Hf$_{2}$AgIn (space group P4/mmm, #123); PET-OMat-S (machine-learned potential); bulk modulus B: 106 GPa
Zn6SeSTe4 (space group No. 23); GGA-PBEsol; bulk modulus B: 62 GPa